cleavage of the IrF2Cl–Cl bond in gas-phase IrF2Cl2
functional: ωB97M-V//ωB97X-D3(BJ)
remark: not checked against measurements
bond cleavage energy at 0 K: 2.41 eV

cleavage of the TiCl2(O2CH)–Cl bond in gas-phase TiCl3(O2CH)
functional: B2GP-PLYP-D3(BJ)//ωB97X-D3(BJ)
remark: not checked against measurements
bond cleavage energy at 0 K: 3.38 eV